Computed values

BGO (bismuth orthogermanate) by r2SCAN meta-GGA → cohesive energy 4.45 eV per atom